the gas-phase protolysis TiF4 + CH3CH(CH3)OH → Ti(CH3CH(CH3)O)F3 + HF was studied in transition-state theory with Eckart tunneling on PBE0-D3(BJ)//ωB97X-D3(BJ) (remark: the same calculation in ωB97M-V missed its lab check on rates), where its log₁₀[k∞(100 °C)/(cm³ molec⁻¹ s⁻¹)] equals -16.4, its log₁₀[k∞(200 °C)/(cm³ molec⁻¹ s⁻¹)] equals -16.1, its log₁₀[k∞(300 °C)/(cm³ molec⁻¹ s⁻¹)] equals -15.9 and its log₁₀[k∞(400 °C)/(cm³ molec⁻¹ s⁻¹)] equals -15.7.
the exchange reaction WF6(g) + Si2H6(g) → WHF5(g) + SiH3SiH2F(g) was studied in transition-state theory with Eckart tunneling on r²SCAN-D4//ωB97X-D3(BJ) (remark: not checked against measurements), where its log₁₀[k∞(100 °C)/(cm³ molec⁻¹ s⁻¹)] equals -29.4, its log₁₀[k∞(200 °C)/(cm³ molec⁻¹ s⁻¹)] equals -26.1, its log₁₀[k∞(300 °C)/(cm³ molec⁻¹ s⁻¹)] equals -24.0 and its log₁₀[k∞(400 °C)/(cm³ molec⁻¹ s⁻¹)] equals -22.4.
Within transition-state theory with Eckart tunneling on PBE0-D3(BJ)//ωB97X-D3(BJ), the gas-phase reaction Hf(CH3)2Cp2 + SiCl(OSiH3)3 → Hf(CH3)Cp2Cl + Si(CH3)(OSiH3)3 (second reactant: a molecular model of a chloride; surface modeled: silica) (remark: not checked against measurements; part of the path wasn't followed, so the barrier may be higher) is found to have a log₁₀[k∞(100 °C)/(cm³ molec⁻¹ s⁻¹)] of -33.0, a log₁₀[k∞(200 °C)/(cm³ molec⁻¹ s⁻¹)] of -29.9, a log₁₀[k∞(300 °C)/(cm³ molec⁻¹ s⁻¹)] of -27.8 and a log₁₀[k∞(400 °C)/(cm³ molec⁻¹ s⁻¹)] of -26.4.
the gas-phase reaction NH3 + Si(OCH3)(OSiH3)3 → CH3OH + Si(NH2)(OSiH3)3 (second reactant: a molecular model of a methoxy group; surface modeled: silica) was studied in transition-state theory with Eckart tunneling on PW6B95-D3(BJ)//ωB97X-D3(BJ) (remark: not checked against measurements), where its log₁₀[k∞(100 °C)/(cm³ molec⁻¹ s⁻¹)] equals -33.1, its log₁₀[k∞(200 °C)/(cm³ molec⁻¹ s⁻¹)] equals -29.3, its log₁₀[k∞(300 °C)/(cm³ molec⁻¹ s⁻¹)] equals -26.8 and its log₁₀[k∞(400 °C)/(cm³ molec⁻¹ s⁻¹)] equals -24.9.